Computed values

At the HSE12s level, Mo2CrTaN4 (space group P-3m1) shows a V/N of 10 A^3/atom.
According to DFT-r2SCAN, InAuAs2 (space group C2/m) (under biaxial strain of -0.8% in the (001) plane) has a V/N of 22 A^3/atom.
According to DFT-r2SCAN, La2FeIn (space group P4/mmm) (remark: doubtful: it relaxed to a cell whose proportions differ from the given one's by over 8%) has a formation energy per atom of -0.1 eV/atom.
At the DFT-PBEsol level, B3P2As (space group Pmm2) (remark: doubtful) shows an ε∞ (isotropic average) of 9.586 and a mean long-wavelength refractive index of 3.096.
According to SevenNet-l3i5 (machine-learned potential), ZrTiNi2Ge4 (space group P4mm) has a Hill-averaged shear modulus GH of 54.81 GPa, a VRH Young's modulus of 143.6 GPa, a C11 of 189.8 GPa, a C12 of 98.79 GPa, a C13 of 91.63 GPa and a C33 of 187.8 GPa.
At the WC level, Ca2Cu2ZnO2S2 (space group I4/mmm) (under biaxial strain of +1.5% in the (100) plane) shows a calculated Eg (direct) of 1.162 eV.
At the TASK level, chromous oxide (CrO) (space group P42/mmc) (under biaxial strain of -2.4% in the (001) plane, other dimensions fixed) shows a magnetic moment of 0.0 Bohr magnetons per atom.
At the DFT-PBEsol level, NaNbWO6 (space group P-421m) (under biaxial strain of +1% in the (001) plane) shows a V/N of 13 A^3/atom.